trigonal intermetallic Ni2Al3 (space group No. 164), solute Ta atoms, element-rich limits at μi = μi(pure element) or where a vacancy formation energy reaches zero, other compounds neglected; RPBE on r²SCAN geometries (remark: the same calculation in r2SCAN missed its lab check; may not be converged with the cell's size; this route is in doubt); equilibrium activation energy of diffusion by Ni vacancies, from its most stable site (Ni-rich): 5.96 eV; equilibrium activation energy of diffusion by Ni vacancies, from its most stable site (Al-rich): 2.00 eV
Ni2Si (space group Pnma), dissolved Re, rich limits set by the pure elements or spontaneous vacancies, ignoring other compounds; PBEsol on r²SCAN geometries (remark: the same calculation in r2SCAN missed its lab check); equilibrium activation energy of diffusion by Ni vacancies, from its most stable site (Ni-rich): 2.91 eV; equilibrium activation energy of diffusion by Ni vacancies, from its most stable site (Si-rich): 1.97 eV
cubic nickel silicide NiSi2 (space group No. 225), solute Fe atoms, element-rich limits at μi = μi(pure element) or where a vacancy formation energy reaches zero, other compounds neglected; r2SCAN (remark: this method missed its lab check); equilibrium activation energy of diffusion by Ni vacancies, from its most stable site (Ni-rich): 6.24 eV; equilibrium activation energy of diffusion by Ni vacancies, from its most stable site (Si-rich): 5.90 eV
cubic nickel silicide Ni3Si (space group No. 221), solute V atoms, element-rich limits at μi = μi(pure element) or where a vacancy formation energy reaches zero, other compounds neglected; r2SCAN (remark: this method missed its lab check; this route is in doubt); equilibrium activation energy of diffusion by Ni vacancies, from its most stable site (Ni-rich): 3.78 eV; equilibrium activation energy of diffusion by Ni vacancies, from its most stable site (Si-rich): 1.96 eV